Computed values

Task: estimate the HSE result for TiAgSi2 (space group P4/nmm).
Answer: DOS within ~0.2 eV of E_F 0.452 states/eV per atom

Task: estimate the GGA-PBEsol result for Ca₂MgPt₄Ge₃ (space group P4̄m2) (-2% isotropic strain within the (110) plane).
Answer: atomic volume 18.6 A^3/atom

Task: estimate the HSE result for NbV2Sb (space group Ama2).
Answer: atomic volume 15.8 A^3/atom

Task: estimate the GFN1-xTB (tight binding) result for Pb₄SnSe₃Te₂ (space group I4mm).
Answer: atomic volume 26.9 A^3/atom